Calculated properties

melt-quenched amorphous InGaZnO4 (quench rate 270 K/ps), Ga atom (with a share of the trapped electrons; neighbours O at 1.88, 1.88 and 1.93 Å; nearest metal In at 2.64 Å; 2.56 Å from the defect) at interstitial H (charge -1; as a hydroxyl; nearest metals Zn at 2.4 Å, Zn at 2.4 Å, In at 2.5 Å, Ga at 2.6 Å and In at 2.6 Å) by r2SCAN (remark: such values missed their lab check; a learned potential made the glass; metals trap two of the electrons, and in HSE06 such forms are almost never as stable as charge +1; the sign means little, as η is near 1) => NQCC C_Q for Ga-71 8.5 MHz, η (EFG) 0.75
amorphous 1:3:6 indium-gallium-zinc oxide, Ga atom (with a share of the trapped electrons; neighbours O at 1.83, 1.86 and 2.04 Å; nearest metal Ga at 2.41 Å; 1.7 Å from the defect) at an O vacancy holding one H (charge -1; as H on metal; the missing O was bonded to 1 In, 2 Ga and 1 Zn; nearest metals Ga at 1.7 Å, Ga at 1.7 Å, Zn at 1.9 Å, In at 2.6 Å and Ga at 3.2 Å) by r2SCAN (remark: such values missed their lab check; a learned potential made the glass; metals trap two of the electrons, and in HSE06 such forms are almost never as stable as charge +1) => NQCC C_Q for Ga-71 30.1 MHz, η (EFG) 0.55